First-principles data

According to MACE-MPA-0 (machine-learned potential), Al<sub>3</sub>BP<sub>3</sub>As [Pmm2] (-0.75% biaxial strain in the (001) plane) has an energy relative to the unstrained cell of 0.769 meV/atom and a mean in-plane stress, positive in tension of -0.867 GPa.
According to PET-OMat-S (machine-learned potential), ScLaInSn [F-43m] (remark: without LO-TO splitting) has a highest zone-center phonon frequency of 131 cm⁻¹.
At the HSE06 hybrid DFT level, ordered Sr<sub>0.5</sub>Ca<sub>0.5</sub>AuGa [P-3m1] shows a formation energy of -0.66 eV per atom.
At the HISS level, Hg<sub>4</sub>MnSe<sub>2</sub>Te<sub>3</sub> [Imm2] (remark: not the ground state; doubtful) shows a theoretical band gap of 0.45 eV.
At the PET-OMAD-S (machine-learned potential) level, Zr<sub>2</sub>InN MAX phase (-1% biaxial strain in the (11-20) plane) shows a lowest optical phonon at the zone centre (negative if imaginary) of 60.37 cm⁻¹.
At the r2SCAN meta-GGA level, Na<sub>2</sub>HfSO<sub>6</sub> [R-3] shows a lowest optical phonon at the zone centre (negative if imaginary) of 61.58 cm⁻¹.
According to HSE06 hybrid DFT, ordered In<sub>0.5</sub>Ga<sub>0.25</sub>Al<sub>0.25</sub>P [Cm] (-2.4% biaxial strain in the (100) plane) has a theoretical smallest direct gap of 2.001 eV.
According to r2SCAN+rVV10, dichlorodioxomolybdenum(VI) (MoO<sub>2</sub>Cl<sub>2</sub>) [Cc] (remark: without LO-TO splitting) has a highest zone-center phonon frequency of 978 cm⁻¹.
At the r2SCAN+SOC level, trimolybdenum phosphide (Mo<sub>3</sub>P) [Pm-3n] shows a formation energy of -0.16 eV per atom.
According to DFT (PBEsol), LaIr<sub>2</sub>B<sub>2</sub>N [I4/mmm] has an elastic constant C33 of 358.6 GPa, an elastic constant C44 of 90.42 GPa, a Poisson's ratio (Hill average) of 0.322, a longitudinal speed of sound in a polycrystal of 5.540 km/s, a transverse speed of sound in a polycrystal of 2.837 km/s and an elastic Debye temperature of 406.9 K.
At the PET-OMat-S (machine-learned potential) level, Au2ZnGeTe4 [I-4] (remark: without LO-TO splitting) shows a highest zone-center phonon frequency of 191 cm⁻¹.
According to r2SCAN meta-GGA, NbRuIr [P6<sub>3</sub>/mmc] has a resistivity from phonons at 300 K (in the basal plane) of 29.37 μΩ cm, a resistivity from phonons at 300 K (along c) of 22.60 μΩ cm, an electron-phonon coupling constant λ of 0.463 and an electrons' mean free path at 300 K of 7.086 nm.
At the PET-MAD-S 1.6 (machine-learned potential) level, NaTl<sub>2</sub>GaF<sub>6</sub> [P-3m1] shows a bulk modulus of 14 GPa.
According to r2SCAN meta-GGA, Lu<sub>2</sub>Ni<sub>2</sub>Te [P-6m2] has a bulk modulus of 88 GPa.
According to HISS, Be<sub>2</sub>PN<sub>3</sub> [Cmc2<sub>1</sub>] (+0.75% uniaxial strain along [001]) has a theoretical band gap of 7.08 eV.
According to HSE06 hybrid DFT, Ag<sub>2</sub>ZnSiS<sub>4</sub> [I-42m] has a formation energy of -0.58 eV per atom.